DFT results

| compound | symmetry | functional | result | measured |
|---|---|---|---|---|
| K2Zr2O5 | C2/m | DFT-r2SCAN | density 3.423 g/cm³; mean distance to the nearest neighbour 2.108 Å; lattice constant a 12.46 Å; lattice constant b 3.969 Å; lattice constant c 6.755 Å; β of the conventional cell 98.57 ° | K2Zr2O5 (β, Pnna): density = 4.08 g/cm³ (single crystal, X-ray density) |
| tetragonal Ag1 Cd1 Hg1 S4 Si1 | I4̄ | DFT-r2SCAN | density 4.997 g/cm³; mean distance to the nearest neighbour 2.334 Å; lattice constant a 5.541 Å; lattice constant c 12.49 Å; mean distance from the Hg site to its 4 nearest neighbours 2.794 Å | - |
| triclinic intermetallic AuCu₄Ni₂ | P1̄ | DFT-r2SCAN | density 11.22 g/cm³; mean distance to the nearest neighbour 2.500 Å; lattice constant a 4.444 Å; lattice constant b 4.453 Å; lattice constant c 4.455 Å; mean distance from the Au site to its 12 nearest neighbours 2.601 Å | - |
| trigonal cadmium zinc sulfide CdZn₂S₃ | P3m1 | DFT-PBEsol | density 4.467 g/cm³; mean distance to the nearest neighbour 2.361 Å; lattice constant a 3.886 Å; lattice constant c 19.29 Å; mean distance from the S site to its 4 nearest neighbours 2.394 Å | - |
| tetragonal strontium copper germanide SrCu₄Ge₃ | P4/mmm | DFT-r2SCAN | density 6.831 g/cm³; mean distance to the nearest neighbour 2.553 Å; lattice constant a 4.196 Å; lattice constant c 7.729 Å; mean distance from the Cu site to its 4 nearest neighbours 2.464 Å | - |
| orthorhombic ordered AuAl₀.₅Ga₀.₅Se₂ | I222 | r2SCAN+D3(BJ) | density 6.978 g/cm³; mean distance to the nearest neighbour 2.426 Å; lattice constant a 6.213 Å; lattice constant b 6.652 Å; lattice constant c 9.288 Å; mean distance from the Se site to its 3 nearest neighbours 2.431 Å | - |
| C15 TaBe₂ | - | DFT-PBEsol | density 9.732 g/cm³; mean distance to the nearest neighbour 2.421 Å; lattice constant a 6.476 Å; mean distance from the Be site to its 6 nearest neighbours 2.290 Å | density = 8.95 g/cm³ (given as specific gravity), a = 6.507 Å (C15) |
| ScTa5 | C2/m | DFT-r2SCAN | density 13.94 g/cm³; mean distance to the nearest neighbour 2.826 Å; lattice constant a 10.58 Å; lattice constant b 3.309 Å; lattice constant c 6.849 Å; β of the conventional cell 109.3 ° | - |
| Pb5S2Se2Te | C2/m | DFT-PBEsol | density 8.160 g/cm³; mean distance to the nearest neighbour 2.986 Å; lattice constant a 14.27 Å; lattice constant b 4.311 Å; lattice constant c 10.53 Å; β of the conventional cell 119.5 ° | - |
| WPt6Sn | P4/mmm | DFT-r2SCAN | density 19.26 g/cm³; mean distance to the nearest neighbour 2.761 Å; lattice constant a 3.961 Å; lattice constant c 8.091 Å; mean distance from the W site to its 12 nearest neighbours 2.765 Å | - |
| hexagonal tantalum chromium germanide TaCr₆Ge₆ | P6/mmm | DFT-r2SCAN | density 8.793 g/cm³; mean distance to the nearest neighbour 2.530 Å; lattice constant a 4.961 Å; lattice constant c 8.228 Å; mean distance from the Ta site to its 20 nearest neighbours 3.065 Å | - |
| monoclinic yttrium lutetium titanium oxide YLuTi₂O₇ | C2 | DFT-r2SCAN | density 4.902 g/cm³; mean distance to the nearest neighbour 1.901 Å; lattice constant a 6.681 Å; lattice constant b 9.317 Å; lattice constant c 5.229 Å; β of the conventional cell 101.0 ° | - |